Computed values

We ran r²SCAN on a neutral calcium-on-barium antisite (Ca_Ba) in Ba2Sr2Ca3 intermetallic in R-3m (28-atom host supercell) and found that its N(E) within ~0.4 eV of E_F is 1.406 states/eV per atom.

When the tantalum tungsten molybdenum phosphide TaWMo2P4 in P3m1 is calculated with GGA-PBEsol, the N(E) within ~0.2 eV of E_F is 0.404 states/eV per atom, the G_H is 142.2 GPa, the Young's modulus (Voigt–Reuss–Hill average) is 355.4 GPa, the C11 is 352.3 GPa, the C12 is 133.7 GPa and the C13 is 176.0 GPa.

We ran HSE12s on LaTiO3 in R-3c and found that its N(E) within ~0.4 eV of E_F is 0.369 states/eV per atom.

We ran HSE on the neutral gold vacancy (V_Au) in Pd6Au2Ag intermetallic in C2/m (36 atoms per supercell, pure elements as reference) (remark: doubtful: it includes the strain energy of another functional's geometry) and found that its formation energy E_f is 1.56 eV.

We ran r²SCAN on AlB2P3 in P3m1 and found that its length of lattice vector a is 3.386 angstrom and its c-axis lattice parameter is 17.37 angstrom.

When the yttrium nickel zinc oxide Y2NiZnO6 in R-3 is calculated with r²SCAN, the cell volume per atom is 10.7 Å^3/atom.

When the (10-10) surface of Hf2VN3 in P-3m1 (5.4 Å film) is calculated with optB88-vdW (remark: doubtful), the workfunction is 3.94 eV.

When Ru2NiGeSi2 in P4/mmm is calculated with r²SCAN, the cell volume per atom is 12.4 Å^3/atom.

We ran optB88-vdW on a neutral Ge vacancy (site 1 of 3) in Pd4PtNiGe3 in P1 (27-atom cell) and found that its N(E) within ~0.4 eV of E_F is 0.406 states/eV per atom.

When substitutional silicon (Si_Ag) (site 1 of 2) in 4H-silver (substituted fraction x = 1/36) is calculated with r²SCAN+SOC, the N(E) within ~0.4 eV of E_F is 0.263 states/eV per atom.

When a (100) slab of yttrium platinum silicide Y2Pt6Si in C2/m (t_film = 9.3 Å) is calculated with r²SCAN+SOC (remark: doubtful: it includes the strain energy of another functional's geometry), the surface energy σ is 1.71 J/m^2.

When the neutral calcium vacancy (V_Ca) in calcium platinum palladium germanide Ca2Pt3PdGe4 in P-4m2 (30 atoms per supercell, pure elements as reference) is calculated with AM05 (remark: doubtful: it includes the strain energy of another functional's geometry), the formation energy E_f is 3.51 eV.

We ran r²SCAN on palladium incorporated on the nickel sublattice (Pd_Ni) (site 2 of 4) in Pt3Ni4 intermetallic in R3m (x_Pd = 6.25%) and found that its N(E) within ~0.4 eV of E_F is 0.826 states/eV per atom, its spin polarization ratio near the Fermi energy is -57.89 %, its total spin moment m_s of the cell is 16.34 μ_B and its max. atomic spin moment m_s is 1.089 μ_B.

We ran r²SCAN on a (11-20) slab of palladium tin selenide PdSnSe2 in R-3m (t_film = 7.9 Å) and found that its workfunction is 4.61 eV.

When pentatungsten trisilicide in C2/c is calculated with HSE12s, the N(E) within ~0.4 eV of E_F is 0.482 states/eV per atom.

When a (001) slab of hafnium platinum germanide HfPtGe in Pnma (t_film = 15.3 Å) is calculated with DFT-LDA, the workfunction is 4.48 eV.